Simulation summary

Cd5S2Se4Zn (#157) was studied in r²SCAN-L, where its harmonic average of the effective mass of holes over crystal directions equals 0.315 m_e.
MoS3SeW (#12) was studied in DFT-LDA, where its harmonic average of the effective mass of holes over crystal directions equals 0.792 m_e.
A sheet of rhombohedral Bi2Te3 (R-3m) (1 layer) was studied in rev-vdW-DF2, where its harmonic average of the effective mass of holes over crystal directions equals 0.555 m_e.
Within r2SCAN meta-GGA, Hf3SiO8 (Immm) is found to have a harmonic average of the effective mass of holes over crystal directions of 1.714 m_e, an arithmetic mean of the Voigt and Reuss shear moduli of 114.5 GPa, a Hill Young's modulus EH of 296.3 GPa, a Voigt-Reuss-Hill Poisson ratio ν_VRH of 0.294, a longitudinal sound speed in the polycrystalline material of 6.778 km s⁻¹ and a polycrystalline transverse sound velocity of 3.658 km s⁻¹.
Br4K2Te (#139) was studied in r2SCAN meta-GGA (remark: doubtful), where its harmonic average of the effective mass of holes over crystal directions equals 4.459 m_e.
A 2D sheet of As2STe2 (#166) (2-layer) was studied in rVV10, where its harmonic average of the effective mass of holes over crystal directions equals 0.300 m_e.
Ga3InK4S8 (#1) was studied in DFT (PBEsol), where its harmonic average of the effective mass of holes over crystal directions equals 1.041 m_e and its excess enthalpy over a mechanical mixture of Pna21 KInS2 and Pna21 KGaS2 equals 1.939 meV atom⁻¹.
HfO6Sr2Ti (#87) was studied in DFT (PBEsol) (remark: doubtful), where its harmonic average of the effective mass of holes over crystal directions equals 1.843 m_e.